DFT results

r2SCAN ΔSCF predicts that the (Al_{Y}–Hf_{Y}) defect complex in bixbyite Y2O3 (charge -1, on the Y site with 6 O at 2.25 to 2.33 Å and the Y site with 6 O at 2.28 Å, atom: Al with 2 O at 1.77 to 1.79 Å, part of the defect) (remark: such values missed their lab check, which had only other elements) has an Al 2p BE shift referenced to the aluminum-on-yttrium defect with charge 0 of -1.39 eV, an Al 2p initial-state CLS vs. Al_Y (q = 0) of -0.86 eV and an Al 2p XPS shift due to final-state effects (referenced to aluminum substituting for yttrium in the 0 charge state) of -0.53 eV.
HSE06 ΔSCF on r2SCAN geometries gives the (Li_{Al}–H_{i}) defect complex in wurtzite AlN [P63mc, hexagonal] (charge -1, atom: Al with 4 N at 1.84 to 1.92 Å and 1 Li at 2.57 Å, 2.6 Å from the defect) (remark: such values missed their lab check, which had only other elements) an Al 2p core-level shift relative to the perfect crystal of -0.72 eV.
PBEsol ΔSCF on HSE06 geometries predicts that an Al atom (bonded to 4 O at 1.72 to 1.80 Å; 2.0 Å from the defect's centre; 3.2 Å into the amorphous Al2O3 from the interface) at an O vacancy with added 2 H (charge +4; 2.4 Å into the amorphous Al2O3 from the interface) in a stack of Al2O3 on SiO2 (both amorphous) (remark: atoms' shifts narrowly missed their lab check; one small model of the interface; includes a wider rearrangement of the stack; an unsure alignment; atoms move off their sites; the passivant doesn't stay bonded at the defect; the frozen core made Al's shifts 12% off in test molecules) has an Al 2p core-level shift (CLS) referenced to the same atom in the defect-free cell of 2.20 eV, an Al 2p chemical shift due to initial-state effects, relative to the same atom in the defect-free system of 2.21 eV and a final-state (screening) contribution to the Al 2p binding energy shift relative to the same atom in the defect-free structure of -0.01 eV.
PBEsol ΔSCF on HSE06 geometries gives an Al atom (bonded to 5 O at 1.82 to 2.02 Å; 2.9 Å from the defect's centre; 2.3 Å into the amorphous Al2O3 from the interface) at interstitial O (charge 0; 4.1 Å into the amorphous Al2O3 from the interface) in a stack of orthorhombic Hf0.5Zr0.5O2(100) on amorphous Al2O3 (remark: atoms' shifts narrowly missed their lab check; one small model of the interface; the alloy is an ordered stand-in; a lower structure may be missing; the frozen core made Al's shifts 12% off in test molecules) an Al 2p chemical shift from the average binding energy in the bulk-like region of the amorphous Al2O3 in the absence of the defect of 0.45 eV, an initial-state contribution to the Al 2p core-level shift relative to the mean line position inside defect-free amorphous Al2O3 of 0.58 eV and a core-hole relaxation contribution to the Al 2p chemical shift vs. the defect-free a-Al2O3 interior average of -0.13 eV.
HSE06 ΔSCF on r2SCAN geometries gives the (Al_{Ga}–F_{N}) defect complex in wurtzite GaN (charge 0, atom: Al with 1 F at 1.75 Å and 3 N at 1.85 to 1.86 Å, part of the defect) (remark: such values missed their lab check, which had only other elements) an Al 2p BE shift referenced to the aluminum-on-gallium defect with charge 0 of 0.59 eV.
HSE06 ΔSCF predicts that an Al atom (bonded to 3 O at 1.71 to 1.75 Å and 1 N at 2.05 Å; bonded to the added N; 2.1 Å into the amorphous Al2O3 from the interface) at an O vacancy with 2 N in place of 2 O beside it (charge +6; 0.1 Å into the amorphous Al2O3 from the interface) in a stack of Al2O3 on InGaZnO4 (both amorphous) (remark: atoms' shifts narrowly missed their lab check; one small model of the interface; includes a wider rearrangement of the stack; an unsure alignment; atoms move off their sites; the frozen core made Al's shifts 12% off in test molecules) has an Al 2p chemical shift from the average binding energy in the bulk-like region of the amorphous Al2O3 in the absence of the defect of 2.72 eV.
HSE06 ΔSCF predicts that an Al atom (bonded to 4 O at 1.75 to 1.84 Å; 1.9 Å from the defect's centre; 0.9 Å into the amorphous Al2O3 from the interface) at an O vacancy (charge 0; 0.1 Å into the amorphous Al2O3 from the interface) in a stack of amorphous Al2O3 layer on a bixbyite-structured In2O3(001) substrate (remark: atoms' shifts narrowly missed their lab check; one small model of the interface; includes a wider rearrangement of the stack; the frozen core made Al's shifts 12% off in test molecules) has an Al 2p core-level shift (CLS) referenced to the same atom in the defect-free cell of 0.05 eV.
PBEsol ΔSCF on r2SCAN geometries gives the (Al_{Zn}–H_{i}) defect complex in zinc-blende ZnSe [F-43m, cubic] (charge 0, atom: Al with 1 H at 1.62 Å and 4 Se at 2.44 to 2.79 Å, part of the defect) (remark: such values missed their lab check, which had only other elements) an Al 2p BE shift referenced to the aluminum-on-zinc defect with charge +1 of -1.03 eV.